Simulation summary

| formula | case | method | remark | W 4f7/2 binding energy (referenced to the Fermi level, calibrated to one measured line) [eV] | W 4f7/2 core-level shift with respect to the substrate line [eV] | W 4f7/2 core-level shift excluding final-state screening, relative to the same line of the substrate [eV] | final-state contribution to the W 4f7/2 core-level shift relative to the substrate peak [eV] |
|---|---|---|---|---|---|---|---|
| bare W(110) surface | surface W atom (bonded to H and 10 W; level with the adsorbate-free surface's top heavy atom) beside intact adsorbed ZrCp(NMe2)3, θ = 0.88 nm⁻² | r2SCAN ΔSCF on r2SCAN+rVV10 geometries | its lab check passed, but had no case like this; partly dissociated, with a bond stretched by over 18% | 31.14 | -0.25 | -0.10 | -0.15 |